- chlorinated α-Al2O3(0001), with 5.1 terminal Cl and 5.1 bridging OH per nm², C atom (in C2H5Zn; bonded to 3 H and C) of the adsorbed product of the step O-H* + ZnEt2 → O-ZnEt* + C2H6, coverage 0.73 per nm²: PBEsol ΔSCF on r2SCAN+rVV10 geometries (remark: its lab check passed, but had no case like this; the product may have lower forms) C 1s core-level binding energy (CLBE, from the surface's pre-adsorption vacuum level, aligned to one measured peak) 289.92 eV
- bare, unpassivated (101) surface of the anatase polymorph of TiO2, C atom (bonded to O and Mo; one of 6 alike) of intact adsorbed Mo(CO)6, surface concentration Γ = 0.86 nm⁻²: HSE06 ΔSCF on r2SCAN+rVV10 geometries (remark: its lab check passed, but had no case like this) C 1s core-level binding energy (CLBE, from the surface's pre-adsorption vacuum level, aligned to one measured peak) 293.64 eV
- amorphous InGaZnO4 bearing 6.9 OH groups per square nanometer, C atom (in C2H7OSn; bonded to 3 H and Sn; one of 2 alike) of the adsorbed product of the step O-SnMe3* + H2O → O-SnMe2(OH)* + CH4 (earlier: SnMe4 binds at O-H and loses Me as CH4), surface concentration Γ = 0.86 nm⁻²: HSE06 ΔSCF on r2SCAN+rVV10 geometries (remark: its lab check passed, but had no case like this; one small patch, and a learned potential made the glass; the surface is metastable, as it has a lower form; the product may have lower forms) C 1s core-level binding energy (CLBE, from the surface's pre-adsorption vacuum level, aligned to one measured peak) 289.53 eV
- (-111)-oriented monoclinic HfO2 after surface hydroxylation (2.3 × 10¹⁴ terminal and 2.3 × 10¹⁴ bridging OH groups/cm²), C atom (bonded to 3 H and N) of intact adsorbed HNEtMe, surface concentration Γ = 0.76 nm⁻²: r2SCAN ΔSCF on r2SCAN+rVV10 geometries (remark: its lab check passed, but had no case like this) C 1s core-level binding energy (CLBE, from the surface's pre-adsorption vacuum level, aligned to one measured peak) 290.57 eV